Simulation summary

1. α-quartz SiO2(0001) with 9.7 geminal silanols per nm², etch step (*O)SiF3 + HF(g) + MeOH(g) → *OH + CH3OH(g) + SiF4(g) (HF breaking the last Si-O back bond, with MeOH as the proton's relay; once the site has reacted with 1 HF), 1.44 nm² cell: rev-vdW-DF2//r2SCAN+rVV10 (remark: r2SCAN+rVV10 missed its lab check on barriers) activation barrier (from the adsorbed state) 1.21 eV, transition-state energy (relative to the separated reactants) -0.13 eV, reverse barrier (from the adsorbed products) 0.71 eV, overall barrier (largest rise from any state to a later one, desorption included) 1.21 eV
2. clean Ge(001)-(2×1) apart from the reaction site, reaction SiHCl2* → SiHCl* + Cl* (decomposition of an adsorbed fragment; the group's Cl moves to a surface Ge atom that is bonded to its site, and its Si atom bonds to a surface Ge atom that is bonded to its site) at neighbouring atoms of two dimers in one row (Ge-SiHCl2 and Ge-H), 2.56 nm² surface cell: r2SCAN+rVV10 (remark: this method missed its lab check on barriers; a state with two lone dangling bonds may have a lower, spin-polarized form; the reference surface relaxed to a lower form) activation barrier 0.92 eV, reverse barrier 0.58 eV